crystal; symmetry; system; functional; remark; result
Mo1 Nb2 S8 W1; P6̄m2, hexagonal; -; rev-vdW-DF2; doubtful; density of states within about 0.4 eV of the Fermi energy 0.361 states/eV per atom
Si3 Ta5; Fmmm, orthorhombic; neutral Ta-site vacancy (11-fold site), calculated in a cell of 32 atoms; RPBE; -; density of states within about 0.4 eV of the Fermi energy 0.353 states/eV per atom
ordered HfGe₀.₅Si₁.₅; C2, monoclinic; -; PBE; -; density of states within about 0.4 eV of the Fermi energy 0.309 states/eV per atom
TiMo7N8; P3m1; -; PBEsol; -; density of states within about 0.4 eV of the Fermi energy 0.449 states/eV per atom
ordered Ta₀.₅Nb₀.₅N; P6̄m2, hexagonal; substitutional S on the N site, 1 out of 24; r²SCAN; -; density of states within about 0.4 eV of the Fermi energy 0.160 states/eV per atom
Ge2 Ru2 Th1; I4/mmm, tetragonal; -; r2SCAN+SOC; -; density of states within about 0.4 eV of the Fermi energy 0.440 states/eV per atom
C1 N3 Ta2 W2; Cmm2, orthorhombic; neutral W antisite on the Ta site, calculated in a cell of 32 atoms; LDA; -; density of states within about 0.4 eV of the Fermi energy 0.275 states/eV per atom
C2 Nb1 Zr1; R3̄m, rhombohedral; neutral C interstitial, calculated in a cell of 28 atoms; r²SCAN; -; density of states within about 0.4 eV of the Fermi energy 0.252 states/eV per atom
Ge1 Hf2; I4/mcm, tetragonal; substitutional Zr on the Hf site, doped with 25% zirconium; r2SCAN+rVV10; -; density of states within about 0.4 eV of the Fermi energy 0.397 states/eV per atom
N2 Ta1 W1; P6̄m2, hexagonal; substitutional C on the N site, 1 out of 18; r²SCAN; -; density of states within about 0.4 eV of the Fermi energy 0.376 states/eV per atom
Fe1 Ni1 V6; Pm3̄, cubic; -; revPBE; -; density of states within about 0.4 eV of the Fermi energy 1.039 states/eV per atom
Al1 Cu1 Ni1; P3m1, trigonal; -; r2SCAN+rVV10; -; density of states within about 0.4 eV of the Fermi energy 0.569 states/eV per atom
C3 Ge1 Si8; P3m1, trigonal; substitutional B on the C site (site 3 of 3), 1 out of 9; GFN1-xTB (tight binding); -; density of states within about 0.4 eV of the Fermi energy 0.158 states/eV per atom
Al1 Re3; Fm3̄m, cubic; -; PBE; -; density of states within about 0.4 eV of the Fermi energy 0.692 states/eV per atom
Al2 Rh1 Ru1; P4/mmm, tetragonal; substitutional Cu on the Rh site, 1 out of 8; PBE; -; density of states within about 0.4 eV of the Fermi energy 0.322 states/eV per atom
1T-PtSe₂; P3̄m1, trigonal; neutral Pt-site vacancy, biaxial ε_∥ = -1.5% on (0001), 27 atoms/cell; LDA; -; density of states within about 0.4 eV of the Fermi energy 0.376 states/eV per atom
Pd4 Pt2 Si3; Amm2, orthorhombic; substitutional Sb on the Si site (next to 5 Pd and 4 Pt), doped with 16.7% antimony; r²SCAN; -; density of states within about 0.4 eV of the Fermi energy 0.198 states/eV per atom
C3 Hf1 Ta2; C2/m, monoclinic; substitutional N on the C site (site 1 of 2), 1 out of 15; PBE; -; density of states within about 0.4 eV of the Fermi energy 0.281 states/eV per atom
Hf2CN; P-3m1; Bi substituting for Hf, 1 in 18; r²SCAN; -; density of states within about 0.4 eV of the Fermi energy 0.277 states/eV per atom
CdSn5O6; Pmm2; neutral O vacancy (site 4 of 4), 24-atom cell; LDA; doubtful: this method may have relaxed the cell to another structure than the given one; density of states within about 0.4 eV of the Fermi energy 0.156 states/eV per atom
Mo4 S4 Se1 Te3; P3m1, trigonal; substitutional Cl on the S site (site 3 of 4), doped with 25% chlorine; PBE+D3(BJ); -; density of states within about 0.4 eV of the Fermi energy 0.297 states/eV per atom
B6 Ta2 V1; R3̄m, rhombohedral; -; r2SCAN+SOC; -; density of states within about 0.4 eV of the Fermi energy 0.384 states/eV per atom
Hf1 O8 Ta3; C2/m, monoclinic; -; LAK; -; density of states within about 0.4 eV of the Fermi energy 0.410 states/eV per atom
HfSnWGeO8; Imm2; -; PBEsol; -; "density of states within about 0.4 eV of the Fermi energy 0.259 states/eV per atom; mixing enthalpy with respect to Immm HfSn₂GeO₈ and Immm HfW₂GeO₈ 35.47 meV/atom"